Simulation summary

Q: What does DFT-r2SCAN give for Au8In2Al (C2/m)?
A: The electrons per atom (filled shells, Al 3p) is 2.5 and the band centre from the Fermi level (filled shells, Al 3p) is -4.20 eV.

Task: estimate the DFT-r2SCAN result for Mg2Ag5Au (Pbam).
Answer: resistivity times mean free path along worst axis 10.8 ×10⁻¹⁶ Ω m²

Task: estimate the DFT-r2SCAN result for hexagonal YNi3Ga2 (P6/mmm, #191).
Answer: elastic constant (C11) 214 GPa, elastic constant (C12) 87.7 GPa, elastic constant (C13) 99.5 GPa, elastic constant (C33) 259 GPa and elastic constant (C44) 64.2 GPa

Task: estimate the DFT-HSE06 result for monoclinic ScPtP (P21/m, #11).
Answer: calculated band gap 0.00 eV